- orthorhombic N4NaNbSc2 (#42): GGA-PBEsol (remark: doubtful) hole conductivity effective mass (directional harmonic mean) 1.712 m_e
- Sr3CaZr4O12 (P-42m): r²SCAN (remark: doubtful) hole conductivity effective mass (directional harmonic mean) 2.885 m_e
- rhombohedral AlB2BaGaO7 (#146): GGA-PBEsol (remark: doubtful) hole conductivity effective mass (directional harmonic mean) 5.615 m_e
- monoclinic GaIn5S3Se3 (#8), freestanding sheet, 1-layer: rVV10 (remark: doubtful) hole conductivity effective mass (directional harmonic mean) 2.870 m_e
- tetragonal Br2Cl2Cs2Pb (#139): r2SCAN+SOC hole conductivity effective mass (directional harmonic mean) 0.392 m_e
- orthorhombic Ba3S8Sr5 (#38): LDA hole conductivity effective mass (directional harmonic mean) 0.434 m_e
- tetragonal Al2CuLiSe4 (#121): PBEsol+D3 (remark: doubtful) hole conductivity effective mass (directional harmonic mean) 0.599 m_e
- orthorhombic As2Ge (#55), freestanding sheet, 2-layer-thick film: r2SCAN+D3(BJ) hole conductivity effective mass (directional harmonic mean) 0.797 m_e
- Sr2La3ScSn2O12 (R3): r²SCAN hole conductivity effective mass (directional harmonic mean) 2.425 m_e, SrLa2SnO6–SrSc2SnO6 mixing energy (R3 endmembers as reference) -27.99 meV/atom
- monoclinic BaCd2Cs2S4 (#12): GGA-PBEsol (remark: doubtful) hole conductivity effective mass (directional harmonic mean) 1.549 m_e
- Mg4As7P (P1): GLLB-SC (remark: doubtful) hole conductivity effective mass (directional harmonic mean) 0.999 m_e
- monoclinic CdGe2O6Zn (#15): r²SCAN hole conductivity effective mass (directional harmonic mean) 2.753 m_e
- monoclinic HRb2SbSn (#11): r²SCAN hole conductivity effective mass (directional harmonic mean) 0.476 m_e
- rhombohedral In2MgO6Sn (#146): GGA-PBEsol (remark: doubtful) hole conductivity effective mass (directional harmonic mean) 1.779 m_e
- chalcopyrite GaLiSe2: MGGAC hole conductivity effective mass (directional harmonic mean) 0.575 m_e, median optical transition energy 6.865 eV
- Mg2Zn3S2O3 (P1): GGA-PBEsol hole conductivity effective mass (directional harmonic mean) 0.634 m_e, Voigt–Reuss–Hill shear modulus 32.51 GPa, VRH Young's modulus 88.10 GPa, maximum phonon frequency at Γ (simulation cell) 529.9 1/cm, Mg2Zn3O5–Mg2Zn3S5 mixing energy (C2 endmembers as reference) 49.61 meV/atom, νH 0.355